Calculated properties

Within HSE, La2O2Si (I4/mmm, #139) is found to have an electronic density of states near the Fermi level (within about 0.2 eV) of 0.334 states/eV per atom, a Voigt–Reuss–Hill shear modulus of 30.83 GPa, an aggregate Young's modulus Y (VRH) of 78.85 GPa, a single-crystal elastic constant C11 of 127.9 GPa, a single-crystal elastic constant C12 of 33.26 GPa and a single-crystal elastic constant C13 of 30.74 GPa.